Calculated properties

| compound | space group | case | experimental value | functional | remark | result |
|---|---|---|---|---|---|---|
| ZrRuO4 | P21/c | - | - | DFT (r2SCAN) | - | theoretical density 6.37 g/cm3; E_compound − E_competing phases 72 meV atom⁻¹; cohesive energy (E_coh) 6.29 eV/atom |
| Mg2Al2O5 | No. 12 | - | - | DFT (r2SCAN) | - | theoretical density 3.58 g/cm3; E_compound − E_competing phases 59 meV atom⁻¹; cohesive energy (E_coh) 5.89 eV/atom |
| Bi2IrSe5 | P-1 | - | - | HSE06+D3 | - | volume 25.6 A^3/atom |
| CaLaThB3N6 | No. 2 | - | - | G0W0 with the Bethe-Salpeter equation (from r2SCAN) | - | lowest direct excitonic transition energy from G₀W₀ and the Bethe–Salpeter equation 3.53 eV |
| Cu2Co3O4 | No. 29 | - | - | r2SCAN+U | - | total magnetic moment per atom 0.00 μB/atom |
| BaMo2TcO9 | No. 164 | - | - | r2SCAN+U | - | theoretical density 5.46 g/cm3; E_compound − E_competing phases 122 meV atom⁻¹; density of states at the Fermi energy 0.09 per eV per atom |
| BaGa12O19 | No. 186 | - | - | DFT (r2SCAN) | - | modulus of elasticity in shear 87 GPa; Young's modulus of elasticity 226 GPa |
| NiP2Se7 | No. 19 | - | - | r2SCAN+rVV10 | - | heat of formation -0.12 eV/atom |
| SrOs2O6 | No. 162 | - | - | DFT (r2SCAN) | - | modulus of elasticity in shear 41 GPa; Young's modulus of elasticity 110 GPa |
| Bi2B9S9 | No. 2 | - | - | r2SCAN+rVV10 | - | heat of formation -0.41 eV/atom |
| TiTaC | No. 156 | - | - | the learned potential PET-MAD, at its own relaxed structure and not DFT's | - | V_0 (MLIP-relaxed structure) 13.45 A^3/atom; MLFF-predicted E_form after MLFF relaxation -0.756 eV/atom; machine-learned force field energy above the hull of competing phases at MLFF-optimised geometries -22 meV atom⁻¹ |
| YZr4O9 | No. 1 | - | - | DFT (r2SCAN) | - | B_0 191 GPa |
| LiMn2Pd3 | No. 12 | - | - | DFT (r2SCAN) | - | theoretical density 8.37 g/cm3; E_compound − E_competing phases 8 meV atom⁻¹; cohesive energy (E_coh) 3.89 eV/atom; density of states at the Fermi energy 0.27 per eV per atom |
| MnS2 | No. 58 | - | MnS2 (pyrite, Pa-3): ordered moment 5 μB (for Mn) | r2SCAN+rVV10 | - | largest atom-resolved magnetic moment 3.46 μB; saturation magnetisation μ_0M_s 0.68 T; magnitude of the spin polarisation P at the Fermi energy 93 %; energetic preference for ferromagnetism over the lowest-lying alternative ordering 21 meV per magnetic atom |
| SmGdCrNiSi4(103) surface | No. 59 | - | - | DFT (r2SCAN) | - | surface energy γ 1.45 J m-2 |
| MnCoB(110) surface | No. 62 | - | - | DFT (r2SCAN) | - | E_vac − E_F 4.24 eV |
| MgSc2TaS6 | No. 162 | - | - | r2SCAN+rVV10 | - | volume 19.8 A^3/atom |
| ZnNi3O4 | No. 65 | - | - | r2SCAN+U | - | largest atom-resolved magnetic moment 1.69 μB; saturation magnetisation μ_0M_s 0.31 T; energetic preference for ferromagnetism over the lowest-lying alternative ordering -70 meV per magnetic atom |
| Mg3FeRu3Sb2TeO20 | Cmm2 | - | - | DFT (r2SCAN) | - | theoretical density 5.74 g/cm3; E_compound − E_competing phases 34 meV atom⁻¹; cohesive energy (E_coh) 4.73 eV/atom |
| Co2PdAuGe2 | No. 38 | double counting: fixed, bands: r2scan, kelvin: 600 | - | r2SCAN+DMFT at 600 K with a fixed double counting | - | magnetic-ion character at the poorer band edge in DMFT, set to 0 if gapless or if a wide band determines the gap 0.00 % |
| Ag2InSbO6 | No. 48 | - | - | r2SCAN+rVV10 | the magnetic order is undecided | total magnetic moment per atom 0.10 μB/atom |
| Ni2OH2 | No. 35 | - | - | r2SCAN+rVV10 | - | theoretical density 5.69 g/cm3; E_compound − E_competing phases 45 meV atom⁻¹; cohesive energy (E_coh) 4.06 eV/atom; density of states at the Fermi energy 0.44 per eV per atom |
| Ca4TiAs4 | No. 15 | - | - | DFT (r2SCAN) | - | total magnetic moment per atom 0.00 μB/atom |
| Y2VTe5 | Pbam | - | - | r2SCAN+rVV10 | - | heat of formation -1.13 eV/atom |